Calculations on the (10-10) surface of Mo2Zn [P-3m1] (7.7 Å film) with PBEsol+DMFT yield a largest paramagnetic-state d-shell local moment at long times of 0.276 μ_B, a maximum instantaneous local moment of a d shell of 1.840 μ_B and a quasiparticle mass enhancement of 1.187.